TlSe-type TlInS2 in I4/mcm was studied in r²SCAN+rVV10, where its stiffness matrix element C11 equals 56.6 GPa, its stiffness matrix element C12 equals 18.0 GPa, its stiffness matrix element C13 equals 18.7 GPa, its stiffness matrix element C33 equals 105 GPa, its stiffness matrix element C44 equals 12.0 GPa and its stiffness matrix element C66 equals 11.7 GPa.
Within r2SCAN, CaSi₂B₂O₈ in P1̄ is found to have a DOS effective mass m_d* of the conduction band of 0.98 m_0, a 300 K effective density of conduction-band states N_C of 2.4e+19 per cm³, a ΔE to next CB of 0.95 eV, a m_h of 2.7 m_0, a hole density-of-states effective mass of 4.6 m_0 and an effective density of states for holes at T = 300 K of 2.5e+20 per cm³.